At the PBE+SOC level, a scandium-on-zirconium substitution (site 2 of 2) in Zr₃MoC₄ [C2/m, monoclinic] (dopant: Sc, 16.7%) shows a DOS near E_F (about ±0.4 eV) of 0.296 states/eV per atom.

According to DFT (PBE), a two-dimensional crystal of Ge₂PBr has an ionization potential of 5.51 eV.

According to DFT (LDA), Au substituting for Pt in AgPtCu [P3m1] (11.1% Au) has a DOS near E_F (about ±0.4 eV) of 0.385 states/eV per atom.

At the DFT (PBEsol) level, a silicon-on-phosphorus substitution (next to 2 P) in HgP₄ [P2₁/c, monoclinic] (1 out of 24) (remark: doubtful: it relaxed to a cell whose proportions differ from the given one's by over 8%) shows a substitutional energy of 0.42 eV.

At the DFT (PBEsol) level, face-centered cubic gold(001) surface (8.2 Å thick) shows a specific surface energy of 1.21 J m-2. In experiments on Au (fcc, Fm-3m), the mean surface energy is 1.4 J/m².

According to DFT (r2SCAN), orthorhombic platinum monogermanide(001) surface (15.2 Å thick) has a nearest-neighbor distance averaged over all atoms of 2.483 Å, a vertical distance between the film's topmost and bottommost nuclei of 14.45 Å and a minimum nearest-neighbour distance of 2.439 Å.

According to GLLB-SC, SnSi₂Ge₃ [I4̄m2, tetragonal] has a computed minimum direct energy gap of 0.508 eV.

At the MACE-MPA-0 (machine-learned potential) level, a neutral As vacancy in Ga4AsN3 [P-43m] (32-atom cell, from the pure elements) shows a defect formation energy of 0.32 eV.

According to MACE-MPA-0 (machine-learned potential), Mo₃CrN₄(112̄0) surface [P6̄m2, hexagonal] (7.0 Å thick) has a specific surface energy of 2.02 J m-2.

According to PET-OMAD-S (machine-learned potential), NbWGe₂Si₂(010) surface [Cm, monoclinic] (6.6 Å thick) has a specific surface energy of 2.33 J m-2.

According to PET-OMAD-S (machine-learned potential), ZrWN₂ [P6̄m2, hexagonal] has a volume per atom of 12.5 Å³/atom.

At the EAM (force field) level, TiCu₂Al(110) surface [P4mm, tetragonal] (10.3 Å thick) shows a specific surface energy of 1.35 J m-2.

At the DFT (r2SCAN) level, the (101) surface of Fe2B [I4/mcm] (8.0 Å film) (remark: doubtful: it includes the strain energy of another functional's geometry) shows a specific surface energy of 2.63 J m-2.

According to DFT (PBE), the (001) surface of MgGeO3 [C2/m] (11.9 Å film) has an ionization potential of 7.13 eV.

At the DFT (PBE) level, the (110) surface of Fe2CoNi [Pmmm] (4.1 Å film) shows an electron work function of 4.76 eV.

According to DFT (PBEsol), β-WB [Cmcm] has a lattice parameter a of 3.154 Å, a lattice constant b of 8.449 Å and a c-axis length of 3.083 Å. As measured, it has a = 3.19 Å (oC8, on the paper's own axes).

According to DFT (PBEsol), Ga2AlAs3 [Cm] has a lattice parameter a of 20.88 Å, a lattice constant b of 4.027 Å, a c-axis length of 6.962 Å and an interaxial angle β in the conventional cell of 109.4 °.

According to DFT (PBE), L12 Pt₃Ni(111) surface (4.5 Å thick) (remark: not the ground state) has a nearest-neighbor distance averaged over all atoms of 2.664 Å, a vertical distance between the film's topmost and bottommost nuclei of 2.266 Å and a minimum nearest-neighbour distance of 2.664 Å.

At the DFT (PBE) level, a two-dimensional crystal of SnGeH shows an ionization potential of 4.52 eV.

According to DFT (PBE), a tin-on-magnesium substitution in Li₂Mg [Cmcm, orthorhombic] (1 out of 12) has a lattice parameter a of 4.844 Å, a lattice constant b of 10.27 Å, a c-axis length of 4.875 Å, an average bond length at the dopant site (14 nearest neighbors) of 3.099 Å and a per-atom volume change ΔV/V_0 of -1.294 %.

At the LAK level, a neutral tantalum vacancy defect (site 2 of 2) in ordered Ta₀.₇₅Nb₀.₂₅C [I4/mmm, tetragonal] (pure-element reservoirs, 32-atom supercell) (remark: doubtful: it includes the strain energy of another functional's geometry) shows a defect formation energy of 3.59 eV.

According to PET-MAD-S 1.6 (machine-learned potential), ordered Ge₀.₅Si₀.₅O₂(001) surface [P2₁, monoclinic] (7.1 Å thick) has a specific surface energy of 1.70 J m-2.

At the DFT (r2SCAN) level, Nb substituting for Ti (site 1 of 3) in TaTi3Si4 [Pmmm] (1 in 12) (remark: doubtful: it includes the strain energy of another functional's geometry) shows a substitutional energy of 0.53 eV.

According to WC, a neutral As vacancy (next to 2 Al, 1 Ga and 1 In) in InGaAl4As6 [P2] (24-atom cell, from the pure elements) (remark: doubtful: it includes the strain energy of another functional's geometry) has a defect formation energy of 3.07 eV.

At the HSE06@PBE level, a two-dimensional crystal of CdI2-type tin diselenide (5L) shows a conduction band minimum below the vacuum level of 5.19 eV. As measured, SnSe2 (P-3m1) has an electron affinity of 5.18 eV (n-type).

According to DFT (PBE), Li₄Mg₂AuGa(112̄0) surface [R3m, rhombohedral] (4.6 Å thick) has a nearest-neighbor distance averaged over all atoms of 2.715 Å, a vertical distance between the film's topmost and bottommost nuclei of 2.937 Å and a minimum nearest-neighbour distance of 2.592 Å.

According to DFT (PBE), dipotassium oxide [P3̄, trigonal] has a lattice parameter a of 7.055 Å and a c-axis length of 4.530 Å.

At the DFT (PBE) level, a neutral indium vacancy defect in LaIn₃ [Pm3̄m, cubic] (in the lanthanum-rich limit, using a cell of 32 atoms) shows a defect formation energy of 0.78 eV.

At the DFT (PBE) level, a bismuth-on-tellurium substitution in wurtzite magnesium telluride (-0.5% (0001) epitaxial strain, dopant fraction 1/18) shows a net magnetic moment of the simulation cell (spin only) of 0.998 μB and a maximum local spin moment of 0.283 μB.

According to DFT (PBEsol), In₆P₃SbAs₂(101̄0) surface [P31m, trigonal] (6.4 Å thick) has a nearest-neighbor distance averaged over all atoms of 2.564 Å, a vertical distance between the film's topmost and bottommost nuclei of 4.846 Å and a minimum nearest-neighbour distance of 2.497 Å.

According to DFT (PBEsol), neutral antisite antimony on the lithium sublattice in LiSb [P4/mmm, tetragonal] (32-atom host supercell) (remark: doubtful) has a DOS near E_F (about ±0.4 eV) of 0.316 states/eV per atom.

According to DFT (PBE), V substituting for Mo in K2MoO4 [Fd-3m] (25% V) has a net magnetic moment of the simulation cell (spin only) of 1 μB and a maximum local spin moment of 0.289 μB.